DFT results

At the AM05 level, GaTaO4 in P21212 (remark: doubtful: it includes the strain energy of another functional's geometry) shows a relative energy vs. P2/c ordering of 44.83 meV/atom. At the DFT-HSE06 level, orthorhombic ScTaO₄ in P2₁2₁2 shows a relative energy vs. P2/c ordering of 43.42 meV/atom. At the DFT-PBEsol level, orthorhombic In₄HgTe₃ in Cmmm (remark: doubtful) shows a relative energy vs. P2/c ordering of 7.331 meV/atom. According to PET-OMAD-S (machine-learned potential), orthorhombic ZnWO₄ in Pnc2 has a relative energy vs. P2/c ordering of 63.58 meV/atom. According to DFT-r2SCAN, orthorhombic ordered NbAl₀.₅Ga₀.₅ in Fdd2 (remark: doubtful) has a relative energy vs. P2/c ordering of -15.31 meV/atom. According to MS-PBEl, PtMoO4 in Pnc2 (remark: doubtful: it includes the strain energy of another functional's geometry) has a relative energy vs. P2/c ordering of 30.00 meV/atom. At the PET-OMAD-S (machine-learned potential) level, orthorhombic ZnWSe₄ in Pnc2 shows a relative energy vs. P2/c ordering of -1.102 meV/atom. According to DFT-HSE06, orthorhombic InTaO₄ in P2₁2₁2 has a relative energy vs. P2/c ordering of 71.68 meV/atom. According to MACE-MPA-0 (machine-learned potential), orthorhombic VTaS₄ in P2₁2₁2 has a relative energy vs. P2/c ordering of -5.942 meV/atom. According to TPSSh, orthorhombic ordered Sn₀.₇₅Ge₀.₂₅Te in Cmmm (remark: doubtful: it includes the strain energy of another functional's geometry) has a relative energy vs. P2/c ordering of -5.721 meV/atom.